Calculated properties

- amorphous Ga-Zn-O with Ga:Zn = 1:1, O atom (bonded to 2 Ga and 1 Zn; 2.96 Å from the defect) at an O vacancy with one H 2.4 Å away (charge -1; as H on metal; the missing O was bonded to 1 Ga and 2 Zn; the metals nearest to the vacant site are Ga at 1.4 Å, Zn at 1.6 Å, Zn at 1.7 Å, Ga at 3.3 Å and Ga at 3.4 Å): r2SCAN meta-GGA (remark: such values missed their lab check; a learned potential made the glass; metals trap two of the electrons) quadrupole coupling C_Q of ¹⁷O 5.53 MHz, field-gradient asymmetry η 0.52
- α-Al₂O₃ (#167), Te_O, net magnetization 1 μB (q = +5), 0 μB (q = +4), metastable geometry for q = +4: r2SCAN meta-GGA (remark: it has rearranged away from the named sites; an unsure charge correction; this method missed its lab check) transition level above valence band (+5/+4) 1.23 eV, transition level below conduction band (+5/+4) 5.92 eV
- bare Si(001)-2×1 surface, reaction Si4H10(g) → Si2H5* + Si2H5* (dissociative adsorption; the two halves go to the two atoms of one dimer) at whichever two nearby dimer atoms give the lowest path (bare Si and bare Si), surface supercell of 2.36 nm²: transition-state theory on rev-vdW-DF2//r²SCAN+rVV10 (remark: r2SCAN+rVV10 missed its lab check on barriers) log10 of the rate constant of crossing the barrier in s⁻¹ (from the adsorbed state, 800 °C) 10.4, log10 of the rate constant of crossing the barrier in s⁻¹ (from the adsorbed state, 1000 °C) 10.7
- reaction 1/2 [CoCl2]2(g) + 5/6 Si3H8(g) → CoSi2(s) + 1/2 SiCl4(g) + 10/3 H2(g): optB88-vdW//rev-vdW-DF2 (remark: this method missed its lab check, putting depositions too far uphill) electronic reaction energy -3.80 eV, reaction free energy with each gas at 1 bar (200 °C) -4.77 eV, reaction free energy with each gas at 1 bar (300 °C) -4.95 eV, reaction free energy with each gas at 1 bar (400 °C) -5.13 eV